Computed values

S (space group P3121), +0.75% (0001) biaxial strain by PBE+D3(BJ) → elastic strain energy 0.018 meV atom⁻¹, avg. in-plane stress (+ = tension) 0.128 GPa